Calculated properties

ordered In0.5Ga0.5AlBSb3 (Cm); HISS; formation energy referenced to the P3m1 phases of InAlBSb3 and GaAlBSb3 4.630 meV atom⁻¹